DFT results

Calculations on PbMn₃(PO₄)₃ [Imma, #74] with r2SCAN+U yield a nearest-neighbour P–O distance of 1.52 Å, a nearest-neighbour Mn–O distance of 1.95 Å and a nearest-neighbour Pb–O distance of 2.62 Å. With r²SCAN, we obtain for CaRuF₅ [C2/c, #15] a ΔHf of -2.86 eV per atom. Calculations on Cu₇Zn₂Al₂ [Imm2, #44] with r²SCAN yield a hyperbolic window width of 0.00 eV and a mean imaginary part of the interband dielectric function from 800 to 2500 nm of 35. Calculations on TlPb₂InCl₈ [P2/m, #10] with r2SCAN+rVV10 yield a mean Bader basin volume V_Bader of Tl of 31.2 Å^3, a mean Bader basin volume V_Bader of Pb of 25.1 Å^3, a mean Bader basin volume V_Bader of In of 13.7 Å^3 and a mean Bader basin volume V_Bader of Cl of 32.6 Å^3.